DFT results

| Crystal | Case | Theory | Remark | Result |
|---|---|---|---|---|
| bare Al(111) | surface Al atom (bonded to 9 Al, and to Pt of the adsorbate; 0.2 Å above the adsorbate-free surface's top heavy atom) beside reacted Pt(MeCp)Me3 (split into C3H9Pt (on Al) and C6H7 (on Al)), coverage 0.91 per nm² | r²SCAN on r²SCAN+rVV10 geometries | other products may be lower | ground-state Bader charge of Al 0.77 e; Al Bader charge (core-hole state, incl. hole charge) -0.53 e |
| a-In-Ga-O (cation ratio In:Ga = 1:1) | In atom (bonded to 5 O; to 4 O without the defect; 2.58 Å from the defect) at interstitial H (charge +1; as a hydroxyl; nearest metals In at 2.6 Å, In at 2.6 Å, In at 3.0 Å, In at 3.4 Å and In at 3.4 Å) | DFT (r2SCAN) | such values missed their lab check, which had only other elements; a learned potential made the glass | QCC C_Q for In-115 -331 MHz; asymmetry parameter of the nuclear quadrupole interaction 0.16 |